Relaxed structures from a DFT study of these cases:
- a Ga dangling bond (backed by three N) with added F near the interface of SiO2 on GaN(1-100)
- a Ga dangling bond (backed by three N) near the interface of SiO2 on GaN(1-100)

They can include metastable forms and reference structures, such as a clean host or a free molecule. Learned potentials proposed many of the starting structures, and made any amorphous part.

A periodic cell (FGa80H4N80O70Si35, charge +1), relaxed in r2SCAN:
270
Lattice="12.7344 0 0 0 10.3688 0 -0.7418 0.9081 25.2844" pbc="T T T"
N 10.895 4.726 0.384
Ga 10.912 2.756 0.568
N 1.413 4.774 0.622
N 4.592 4.864 0.6
Ga 10.939 7.965 0.616
Ga 1.403 8.072 0.587
N 10.86 9.917 0.634
N 1.474 10.058 0.581
Ga 1.417 2.819 0.653
N 7.703 4.631 0.656
Ga 7.742 8.045 0.663
Ga 4.606 2.908 0.781
Ga 4.563 8.088 0.783
N 4.634 10.04 0.811
Ga 7.739 2.725 0.922
N 7.706 10.011 0.885
Ga 12.492 5.455 1.4
Ga 12.53 0.267 1.466
N 12.523 2.217 1.55
Ga 9.322 5.392 1.477
Ga 2.99 5.509 1.538
Ga 6.179 5.45 1.629
N 9.347 7.339 1.596
N 12.555 7.404 1.561
Ga 9.354 0.238 1.7
Ga 2.997 0.308 1.668
N 9.414 2.18 1.707
N 2.99 2.257 1.664
N 2.931 7.448 1.656
N 6.17 7.394 1.669
Ga 6.159 0.292 1.82
N 6.122 2.231 1.822
N 9.313 4.794 3.343
N 12.518 4.822 3.289
Ga 12.52 2.855 3.382
N 3.011 4.83 3.378
Ga 9.346 8.008 3.428
Ga 12.54 8.046 3.387
N 12.539 10.006 3.356
Ga 9.376 2.844 3.497
Ga 2.981 2.874 3.48
N 6.162 4.826 3.48
Ga 6.169 8.025 3.504
Ga 2.96 8.059 3.475
N 2.975 10.013 3.486
N 9.358 9.961 3.51
Ga 6.16 2.877 3.593
N 6.159 9.974 3.6
Ga 1.404 5.459 4.215
Ga 10.901 5.46 4.188
Ga 1.361 0.29 4.344
Ga 4.551 0.274 4.444
Ga 7.778 0.255 4.443
Ga 10.972 0.261 4.352
N 1.36 2.244 4.371
N 7.787 2.214 4.444
N 10.977 2.214 4.396
Ga 7.774 5.448 4.373
Ga 4.563 5.469 4.38
N 1.364 7.41 4.389
N 4.549 7.414 4.413
N 7.775 7.392 4.41
N 10.962 7.408 4.353
N 4.545 2.228 4.451
N 10.89 4.827 6.025
N 1.411 4.817 6.098
Ga 1.364 2.853 6.215
Ga 10.957 2.863 6.219
N 4.564 4.82 6.228
N 7.779 4.81 6.229
Ga 7.766 8.031 6.248
Ga 1.414 8.095 6.213
Ga 10.927 8.08 6.191
N 1.379 10.031 6.2
N 10.956 10.016 6.209
Ga 4.562 2.865 6.265
Ga 7.778 2.856 6.266
Ga 4.564 8.041 6.253
N 4.553 9.992 6.266
N 7.772 9.985 6.272
Ga 12.531 5.648 6.569
N 2.953 2.227 7.146
Ga 6.175 5.444 7.142
Ga 9.381 5.444 7.142
Ga 2.961 5.463 7.121
N -0.187 7.449 7.139
Ga 2.963 0.271 7.159
Ga 9.368 0.267 7.159
N -0.209 2.239 7.208
N 6.171 2.213 7.159
N 9.378 2.23 7.186
N 2.957 7.409 7.188
N 6.159 7.395 7.163
N 9.383 7.393 7.15
Ga -0.201 10.624 7.16
Ga 6.16 10.624 7.158
F 11.957 4.821 8.172
Ga 2.965 2.83 8.977
Ga 6.172 2.841 8.992
Ga 9.353 2.835 9.037
N 2.947 4.798 8.959
N 6.172 4.796 8.984
N 9.375 4.794 9.021
Ga 2.977 8.035 9.047
Ga 6.151 8.024 9.005
Ga 9.371 8.012 8.988
N -0.204 9.949 8.995
N 2.969 9.97 8.982
N 6.151 9.973 8.981
N 9.354 9.964 8.985
Ga -0.209 2.649 9.106
Ga -0.179 7.988 9.053
N -0.203 4.615 9.606
N 1.422 2.114 9.916
N 4.571 2.188 9.868
Ga 4.571 5.439 9.877
Ga 7.757 5.403 9.942
N 7.769 7.355 9.863
Ga 4.559 10.595 9.912
Ga 7.741 10.622 9.882
Ga 10.93 10.563 9.941
N 7.746 2.211 9.954
N 10.903 2.151 10.004
Ga 1.49 5.499 10.011
N 10.957 7.348 9.975
N 4.556 7.387 9.979
Ga 1.403 10.524 9.965
N 1.415 7.414 10.085
Ga 10.8 5.428 10.181
Ga 1.393 2.84 11.687
Ga 4.552 2.836 11.674
N 4.544 4.797 11.68
Ga 7.771 8.025 11.656
N 4.53 9.95 11.728
N 7.722 9.969 11.677
Ga 7.71 2.825 11.822
N 1.359 4.809 11.785
N 7.773 4.77 11.803
Ga 10.958 7.994 11.817
N 1.387 9.91 11.79
N 10.946 9.933 11.757
Ga 10.924 2.819 11.854
Ga 4.573 8.017 11.855
N 10.849 4.766 11.969
Ga 1.415 8.002 12.07
N -0.156 2.133 12.649
N 2.968 2.208 12.555
N 6.245 7.326 12.617
Ga 9.313 10.567 12.62
N 6.088 2.132 12.717
N 9.313 2.126 12.682
Ga 3.001 5.398 12.717
Ga 6.133 5.373 12.656
N 9.31 7.41 12.674
Ga -0.202 10.532 12.726
Ga 6.133 10.539 12.672
Ga 2.972 10.597 12.743
Ga -0.224 5.347 12.84
Ga 9.277 5.431 12.905
N -0.243 7.301 12.94
N 3.098 7.355 13.13
H 9.315 2.393 13.669
Si 2.917 2.831 14.207
O 2.901 4.419 14.203
O 5.979 4.404 14.182
O 6.086 9.53 14.192
O 9.158 9.768 14.218
H 2.901 10.248 14.215
Si 0.052 2.727 14.298
Si 5.776 2.827 14.33
O -0.164 4.311 14.327
Si 6.365 7.958 14.269
Si 9.209 8.173 14.286
O -0.22 9.596 14.296
Si 12.147 8.06 14.553
O 9.358 5.019 14.659
O 1.528 2.259 14.816
O 4.305 2.325 14.85
Si 3.632 7.474 14.927
O 7.818 7.593 14.909
O 5.207 7.062 14.954
O 10.598 7.736 14.961
O 11.648 1.883 15.07
O 6.747 2.154 15.39
O 3.695 8.912 15.708
O 0.161 7.355 15.784
O 2.849 6.439 15.879
Si 9.305 4.684 16.23
Si 11.333 2.262 16.611
O 10.326 3.489 16.59
O 7.856 4.121 16.641
Si 7.241 2.657 16.846
O 8.205 1.428 17.177
O -0.006 2.72 17.267
O 9.624 5.861 17.279
Si 3.902 9.168 17.317
O 10.75 0.999 17.423
Si 0.1 7.587 17.406
Si 2.787 6.41 17.517
O 0.408 9.169 17.564
O 2.802 10.304 17.673
O 6.178 2.851 18.023
O 1.245 6.588 17.971
O 3.631 7.711 17.992
O 5.297 9.628 18.024
Si 9.338 1.05 18.221
O 3.425 5.091 18.193
O 11.477 7.307 18.213
Si 1.432 10.001 18.486
Si 10.124 6.537 18.652
Si 0.405 2.515 18.817
O 9.029 10.002 18.848
O 0.801 0.979 19.066
O 1.605 3.496 19.113
O 8.935 7.492 19.174
O 9.386 2.233 19.328
O 4.093 2.757 19.407
Si 3.081 4.005 19.361
Si 5.684 2.525 19.518
Si 5.627 9.831 19.629
O 1.807 9.016 19.684
O 11.92 2.934 19.767
O 6.029 1.003 19.894
O 10.451 5.581 19.94
Si 8.545 8.878 19.882
O 6.931 8.96 20.081
Si 10.568 2.382 20.431
O 4.301 9.528 20.53
O 6.359 3.442 20.681
O 3.127 4.637 20.838
Si 2.896 8.755 20.826
O 3.254 7.2 20.863
O 10.868 0.893 20.951
O 8.156 5.33 21.136
O 5.462 5.847 21.191
Si 9.754 5.066 21.317
O 9.412 9.072 21.256
O 10.059 3.481 21.494
Si 6.67 4.801 21.497
Si 3.863 5.884 21.507
O 12.057 8.979 21.774
Si 10.708 9.898 21.8
O 2.067 9.127 22.152
O 10.35 5.762 22.69
Si 0.584 9.286 22.781
O 6.671 4.689 23.127
O 3.477 5.821 23.091
O 0.329 10.879 23.096
O 10.55 10.431 23.316
O 2.644 0.91 23.826
O 8.227 11.068 23.807
O 8.267 6.614 23.912
O 5.442 11.1 23.869
Si 9.873 6.482 24.066
O 5.636 6.857 24.09
Si 1.108 1.306 24.232
Si 6.888 5.867 24.203
O 0.543 8.432 24.151
Si 9.76 1.059 24.268
O 10.111 2.622 24.346
O 0.798 2.87 24.34
Si 4.048 6.655 24.336
O 10.436 7.942 24.342
H 7.049 8.753 24.442
Si 6.875 1.199 24.522
Si 4.044 1.328 24.479
O 4.09 2.924 24.527
O 3.479 8.132 24.505
O 6.974 2.772 24.644
H 0.71 6.014 24.937

A periodic cell (FGa80H4N80O70Si35, net moment 1 μB), relaxed in r2SCAN:
270
Lattice="12.7344 0 0 0 10.3688 0 -0.7418 0.9081 25.2844" pbc="T T T"
N 10.901 4.706 0.402
Ga 10.914 2.733 0.584
N 4.582 4.849 0.617
Ga 10.941 7.938 0.641
Ga 1.399 8.048 0.599
N 10.86 9.892 0.638
N 1.474 10.038 0.589
Ga 1.413 2.8 0.673
N 7.716 4.615 0.684
N 1.408 4.753 0.65
Ga 7.748 8.022 0.686
Ga 4.602 2.892 0.792
Ga 4.556 8.07 0.785
N 4.631 10.023 0.814
Ga 7.741 2.704 0.937
N 7.706 9.989 0.894
Ga 12.53 0.24 1.487
Ga 9.343 5.365 1.53
Ga 12.494 5.427 1.452
N 12.522 2.19 1.561
Ga 6.177 5.431 1.644
Ga 2.976 5.486 1.584
N 9.35 7.313 1.615
N 12.556 7.379 1.577
Ga 9.357 0.212 1.716
Ga 2.996 0.291 1.681
N 2.991 2.241 1.674
N 9.413 2.156 1.715
N 2.932 7.428 1.656
N 6.165 7.376 1.665
Ga 6.156 0.275 1.826
N 6.119 2.213 1.825
N 12.521 4.787 3.322
Ga 12.515 2.825 3.403
N 2.981 4.818 3.423
N 9.346 4.774 3.395
Ga 12.539 8.003 3.418
N 12.54 9.969 3.364
Ga 9.38 2.823 3.512
Ga 2.973 2.864 3.495
N 6.157 4.808 3.485
Ga 2.952 8.033 3.482
Ga 6.157 8.006 3.501
Ga 9.355 7.965 3.46
N 9.354 9.924 3.518
N 2.977 9.991 3.487
Ga 6.154 2.861 3.601
N 6.153 9.955 3.599
Ga 1.358 5.433 4.334
Ga 10.954 5.403 4.322
Ga 7.775 0.24 4.44
Ga 10.972 0.21 4.371
Ga 1.363 0.264 4.357
N 1.363 2.217 4.37
N 7.782 2.195 4.439
N 10.97 2.158 4.388
Ga 7.776 5.424 4.388
Ga 4.553 5.451 4.396
N 1.376 7.386 4.39
N 4.546 7.397 4.414
N 7.754 7.369 4.395
N 10.965 7.361 4.38
Ga 4.547 0.256 4.452
N 4.543 2.21 4.455
N 10.943 4.726 6.12
Ga 1.357 2.841 6.216
Ga 10.94 2.805 6.218
N 1.373 4.794 6.183
N 4.562 4.804 6.234
N 7.759 4.784 6.226
Ga 7.713 8.041 6.223
Ga 10.956 7.996 6.239
Ga 1.417 8.053 6.217
N 1.391 10.005 6.197
N 10.955 9.959 6.217
Ga 7.773 2.833 6.271
Ga 4.553 2.854 6.271
Ga 4.549 8.025 6.26
N 4.548 9.977 6.27
N 7.742 9.988 6.262
N 2.954 2.208 7.149
Ga 2.949 5.438 7.137
N 9.278 7.44 7.101
N -0.21 2.175 7.155
N 6.161 2.205 7.167
N 9.357 2.173 7.181
Ga 6.17 5.429 7.153
Ga 9.372 5.42 7.169
Ga 12.507 5.435 7.155
N -0.102 7.446 7.153
N 2.973 7.39 7.199
N 6.138 7.381 7.165
Ga -0.199 10.589 7.156
Ga 2.955 10.625 7.163
Ga 6.147 10.62 7.166
Ga 9.362 10.588 7.158
F 10.931 6.179 8.095
Ga -0.223 2.803 8.989
Ga 2.955 2.841 8.973
Ga 6.161 2.841 8.999
Ga 9.321 2.8 9.033
N -0.146 4.722 9.037
N 9.274 4.709 9.045
N 2.963 4.797 8.974
N 6.151 4.793 8.996
Ga 6.145 8.01 9.007
Ga 9.377 8.001 8.984
N -0.207 9.964 8.999
N 2.953 9.969 8.992
N 6.138 9.96 8.985
N 9.348 9.966 8.997
Ga -0.196 8.005 9.054
Ga 2.952 8.021 9.056
N 1.381 2.158 9.877
N 4.559 2.183 9.871
Ga 1.384 5.447 9.931
Ga 4.555 5.444 9.886
Ga 10.918 5.416 9.94
N 7.762 7.349 9.872
Ga 1.375 10.568 9.946
Ga 4.547 10.592 9.911
Ga 7.731 10.607 9.888
Ga 10.939 10.592 9.932
N 7.716 2.184 9.97
N 10.928 2.18 9.95
Ga 7.747 5.389 9.961
N 4.549 7.393 9.988
N 1.404 7.395 10.089
N 10.956 7.423 10.061
Ga 1.368 2.873 11.646
Ga 4.545 2.847 11.671
N 1.364 4.835 11.747
N 4.553 4.805 11.691
Ga 7.775 8.025 11.66
N 4.523 9.958 11.734
N 7.716 9.972 11.69
Ga 7.702 2.834 11.823
Ga 10.931 2.852 11.781
N 7.768 4.776 11.828
N 10.9 4.796 11.818
Ga 10.951 8.037 11.839
N 1.375 9.931 11.778
N 10.939 9.983 11.768
Ga 4.57 8.022 11.856
Ga 1.399 8.008 12.029
N 2.944 2.226 12.531
N -0.168 2.158 12.623
N 6.243 7.334 12.629
Ga 9.311 10.596 12.623
N 6.076 2.138 12.73
N 9.325 2.158 12.657
Ga 2.981 5.414 12.679
Ga 6.136 5.378 12.679
N 9.308 7.425 12.691
Ga 6.128 10.545 12.675
Ga -0.209 10.56 12.722
Ga 2.955 10.618 12.717
Ga -0.228 5.375 12.767
Ga 9.339 5.442 12.823
N -0.243 7.328 12.947
N 3.095 7.37 13.123
H 9.353 2.449 13.637
Si 2.887 2.858 14.179
O 2.889 4.445 14.18
O 5.962 4.405 14.206
O 6.075 9.542 14.202
O 9.141 9.785 14.219
H 2.882 10.281 14.201
Si 0.028 2.77 14.255
Si 5.744 2.83 14.338
O -0.187 4.352 14.276
Si 6.362 7.97 14.276
Si 9.204 8.188 14.291
O -0.221 9.625 14.298
Si 12.149 8.084 14.546
O 9.469 5.031 14.6
O 1.498 2.296 14.792
O 4.262 2.336 14.835
Si 3.621 7.483 14.901
O 7.814 7.609 14.928
O 5.199 7.082 14.969
O 10.599 7.774 14.974
O 11.636 1.932 15.058
O 6.674 2.14 15.429
O 3.669 8.927 15.688
O 0.161 7.385 15.787
O 2.836 6.455 15.864
Si 9.362 4.711 16.172
O 7.902 4.128 16.517
Si 11.368 2.296 16.606
O 10.389 3.548 16.628
Si 7.273 2.691 16.82
O 8.252 1.468 17.136
O 0.046 2.713 17.26
O 9.609 5.887 17.251
Si 3.892 9.18 17.294
O 10.783 1.035 17.426
Si 0.093 7.604 17.403
Si 2.78 6.429 17.498
O 0.39 9.186 17.587
O 2.792 10.313 17.665
O 1.243 6.608 17.968
O 3.631 7.724 17.975
O 5.287 9.646 18.002
O 6.292 2.939 18.062
Si 9.359 1.071 18.199
O 3.418 5.109 18.173
O 11.473 7.309 18.212
Si 1.433 10.006 18.494
Si 10.114 6.542 18.633
Si 0.427 2.519 18.817
O 9.035 10.012 18.801
O 0.818 0.984 19.092
O 1.627 3.494 19.137
O 8.929 7.502 19.158
O 9.389 2.229 19.334
Si 3.103 4.022 19.345
O 4.135 2.79 19.355
Si 5.723 2.558 19.513
Si 5.628 9.852 19.603
O 11.925 2.948 19.742
O 1.823 9.012 19.681
Si 8.551 8.899 19.849
O 6.039 1.023 19.858
O 10.437 5.591 19.929
O 6.937 8.985 20.051
Si 10.583 2.389 20.422
O 4.309 9.55 20.518
O 6.358 3.44 20.723
O 3.166 4.649 20.824
Si 2.911 8.766 20.828
O 10.899 0.906 20.947
O 3.286 7.214 20.877
O 8.165 5.327 21.153
O 5.488 5.86 21.215
O 9.421 9.098 21.221
Si 9.765 5.074 21.32
O 10.081 3.489 21.488
Si 6.683 4.801 21.529
Si 3.887 5.892 21.517
O 12.063 8.981 21.77
Si 10.719 9.907 21.789
O 2.071 9.134 22.149
O 10.357 5.763 22.697
Si 0.588 9.284 22.785
O 3.489 5.81 23.096
O 0.327 10.874 23.103
O 6.682 4.681 23.154
O 10.543 10.426 23.305
O 2.643 0.9 23.831
O 8.224 11.049 23.814
O 8.274 6.599 23.926
O 5.441 11.084 23.876
Si 9.881 6.467 24.089
O 5.639 6.836 24.121
Si 1.107 1.293 24.248
Si 6.899 5.855 24.237
O 0.548 8.426 24.15
Si 9.758 1.039 24.278
O 10.105 2.603 24.354
O 0.798 2.857 24.354
Si 4.047 6.638 24.355
O 10.438 7.93 24.356
Si 6.874 1.179 24.535
Si 4.043 1.314 24.488
O 4.089 2.91 24.533
O 3.484 8.119 24.5
H 7.068 8.732 24.46
O 6.971 2.752 24.655
H 0.703 5.999 24.969

A periodic cell (FGa80H4N80O70Si35, net moment 1 μB), relaxed in r2SCAN:
270
Lattice="12.7344 0 0 0 10.3688 0 -0.7418 0.9081 25.2844" pbc="T T T"
N 10.885 4.725 0.405
Ga 10.896 2.752 0.578
N 4.561 4.856 0.618
Ga 7.714 8.036 0.647
Ga 10.925 7.96 0.625
Ga 1.379 8.061 0.599
N 10.839 9.913 0.625
N 1.454 10.05 0.582
Ga 1.395 2.813 0.667
N 7.702 4.629 0.683
N 1.384 4.767 0.657
Ga 4.58 2.9 0.79
Ga 4.532 8.078 0.778
N 4.607 10.031 0.805
Ga 7.716 2.719 0.927
N 7.679 10.003 0.871
Ga 12.513 0.26 1.47
Ga 9.327 5.38 1.526
Ga 12.473 5.448 1.461
N 12.502 2.211 1.557
Ga 6.157 5.442 1.638
Ga 2.957 5.493 1.586
N 9.322 7.329 1.577
N 12.531 7.4 1.582
Ga 9.324 0.236 1.687
Ga 2.973 0.298 1.68
N 2.969 2.248 1.671
N 9.392 2.179 1.706
N 2.908 7.435 1.658
N 6.144 7.386 1.65
Ga 6.133 0.283 1.816
N 6.099 2.222 1.818
N 12.5 4.816 3.341
N 12.512 9.996 3.347
Ga 12.511 2.856 3.396
N 2.962 4.82 3.424
N 9.338 4.809 3.407
Ga 9.302 7.991 3.393
Ga 12.523 8.036 3.417
Ga 2.956 2.864 3.495
Ga 9.351 2.859 3.499
N 6.14 4.813 3.476
Ga 2.933 8.034 3.485
Ga 6.13 8.015 3.485
N 9.327 9.947 3.483
N 2.95 9.99 3.487
Ga 6.135 2.864 3.595
N 6.129 9.962 3.587
Ga 10.939 0.309 4.297
Ga 1.349 5.431 4.344
Ga 7.751 0.243 4.433
Ga 1.334 0.255 4.361
Ga 4.524 0.257 4.449
N 1.344 2.205 4.364
N 4.526 2.209 4.448
N 7.765 2.2 4.429
N 10.951 2.249 4.379
Ga 4.538 5.447 4.396
Ga 7.75 5.439 4.378
Ga 10.941 5.426 4.351
N 1.345 7.388 4.405
N 4.528 7.395 4.409
N 7.731 7.386 4.379
N 10.927 7.386 4.353
Ga 10.568 8.176 6.039
N 10.877 10.085 6.106
Ga 1.364 2.796 6.217
Ga 10.941 2.829 6.235
N 1.392 4.741 6.176
N 4.559 4.788 6.228
N 7.746 4.779 6.208
N 10.954 4.81 6.211
Ga 1.459 8.033 6.229
Ga 7.641 8.018 6.227
N 1.346 9.968 6.209
Ga 4.544 2.838 6.271
Ga 7.749 2.837 6.258
Ga 4.549 8.025 6.255
N 4.531 9.973 6.263
N 7.731 9.974 6.255
Ga 2.959 5.422 7.142
Ga 9.335 5.412 7.141
N 9.191 7.339 7.094
Ga 9.327 0.281 7.153
N 2.95 2.179 7.153
N 6.154 2.198 7.161
N 9.343 2.225 7.178
N 12.51 2.165 7.159
Ga -0.171 5.317 7.187
Ga 6.158 5.419 7.15
N 3.012 7.374 7.213
N 6.105 7.367 7.174
Ga 2.938 10.599 7.179
Ga 6.133 10.614 7.163
Ga 12.486 10.557 7.171
N 0.345 7.136 7.47
F 11.296 8.338 7.734
Ga 9.433 8.001 8.95
Ga -0.21 2.783 9.009
Ga 2.974 2.832 8.976
Ga 6.179 2.836 8.996
Ga 9.356 2.835 9.031
N -0.202 4.726 9.037
N 2.969 4.789 8.976
N 6.186 4.788 8.99
N 9.373 4.787 8.992
Ga 6.171 8.009 9.015
N -0.134 9.982 9.045
N 2.98 9.953 9.002
N 6.163 9.96 8.98
N 9.371 9.968 8.973
Ga 2.99 8.007 9.086
Ga -0.083 8.009 9.199
N 1.401 2.171 9.884
N 4.58 2.176 9.869
Ga 1.389 5.435 9.941
Ga 4.576 5.434 9.884
Ga 7.789 5.408 9.935
N 7.803 7.357 9.856
Ga 4.574 10.583 9.917
Ga 7.762 10.611 9.874
Ga 10.97 10.58 9.921
N 7.754 2.202 9.951
N 10.935 2.173 9.956
Ga 10.952 5.388 9.977
N 10.991 7.327 10.018
N 4.59 7.381 9.997
Ga 1.427 10.584 9.981
N 1.494 7.373 10.195
Ga 7.802 8.019 11.648
Ga 4.567 2.836 11.67
Ga 1.395 2.857 11.662
N 4.576 4.794 11.687
N 4.552 9.947 11.737
N 10.966 9.93 11.744
N 7.743 9.966 11.675
Ga 7.729 2.822 11.815
Ga 10.955 2.825 11.796
N 1.378 4.811 11.75
N 7.803 4.765 11.794
N 10.921 4.768 11.829
Ga 10.975 7.977 11.815
N 1.417 9.921 11.803
Ga 4.6 8.013 11.864
Ga 1.459 7.999 12.088
N 2.973 2.217 12.539
N -0.147 2.127 12.629
N 6.277 7.322 12.626
Ga 9.343 10.566 12.604
N 6.106 2.129 12.722
N 9.346 2.13 12.654
Ga 3.002 5.401 12.676
Ga 6.167 5.368 12.655
N 9.332 7.403 12.68
Ga -0.185 10.525 12.715
Ga 6.157 10.533 12.671
Ga 2.991 10.607 12.749
Ga -0.199 5.35 12.778
Ga 9.354 5.422 12.822
N -0.218 7.303 12.949
N 3.134 7.355 13.148
H 9.367 2.405 13.638
Si 2.917 2.853 14.182
O 2.908 4.44 14.181
O 6.012 4.4 14.187
O 6.113 9.527 14.198
O 9.178 9.763 14.205
H 2.947 10.279 14.227
Si 0.053 2.739 14.262
Si 5.779 2.827 14.327
O -0.179 4.32 14.282
Si 6.396 7.954 14.274
Si 9.233 8.168 14.282
O -0.21 9.599 14.297
Si 12.166 8.058 14.545
O 9.454 5.011 14.6
O 1.528 2.284 14.798
O 4.299 2.345 14.838
Si 3.663 7.464 14.919
O 7.847 7.593 14.924
O 5.241 7.065 14.975
O 10.619 7.741 14.973
O 11.665 1.898 15.066
O 6.71 2.14 15.418
O 3.709 8.905 15.708
O 0.183 7.362 15.786
O 2.876 6.437 15.884
Si 9.36 4.697 16.173
Si 11.373 2.28 16.605
O 10.379 3.519 16.605
O 7.901 4.128 16.55
Si 7.279 2.681 16.825
O 8.258 1.458 17.142
O 9.633 5.87 17.25
O 0.039 2.721 17.268
Si 3.911 9.167 17.31
O 10.791 1.022 17.434
Si 0.113 7.588 17.401
Si 2.804 6.418 17.515
O 0.409 9.171 17.578
O 2.808 10.301 17.671
O 1.262 6.595 17.973
O 3.646 7.716 18.002
O 5.301 9.64 18.021
O 6.282 2.906 18.059
Si 9.367 1.069 18.206
O 3.439 5.099 18.194
O 11.492 7.298 18.211
Si 1.443 9.998 18.489
Si 10.128 6.537 18.629
Si 0.43 2.513 18.819
O 9.034 10.019 18.822
O 0.817 0.975 19.08
O 1.637 3.482 19.134
O 8.942 7.504 19.145
O 9.4 2.24 19.327
O 4.139 2.775 19.378
Si 3.11 4.009 19.357
Si 5.728 2.544 19.522
Si 5.635 9.842 19.623
O 1.824 9.012 19.686
O 11.939 2.942 19.76
O 6.047 1.012 19.884
O 10.443 5.593 19.934
Si 8.555 8.89 19.853
O 6.942 8.969 20.065
Si 10.586 2.393 20.424
O 4.313 9.538 20.534
O 6.369 3.44 20.72
O 3.157 4.637 20.836
Si 2.908 8.762 20.835
O 10.886 0.903 20.945
O 3.271 7.208 20.888
O 8.162 5.336 21.145
O 5.477 5.855 21.212
O 9.421 9.083 21.228
Si 9.761 5.077 21.319
O 10.079 3.493 21.488
Si 6.681 4.806 21.523
Si 3.877 5.884 21.521
O 12.056 8.982 21.773
Si 10.711 9.907 21.79
O 2.064 9.138 22.153
O 10.343 5.767 22.702
Si 0.58 9.29 22.785
O 6.686 4.696 23.149
O 3.478 5.803 23.1
O 0.31 10.88 23.098
O 10.526 10.436 23.302
O 2.621 0.915 23.82
O 8.204 11.073 23.797
O 8.261 6.623 23.931
O 5.416 11.102 23.859
Si 9.869 6.481 24.087
O 5.62 6.84 24.12
Si 1.087 1.305 24.241
Si 6.888 5.87 24.234
O 0.536 8.435 24.154
Si 9.739 1.058 24.264
O 10.087 2.623 24.347
O 0.773 2.868 24.348
O 10.435 7.942 24.349
Si 4.028 6.64 24.355
H 7.026 8.759 24.423
Si 6.85 1.197 24.516
Si 4.019 1.328 24.48
O 4.066 2.923 24.529
O 3.46 8.12 24.498
O 6.947 2.769 24.645
H 0.675 6.019 24.977
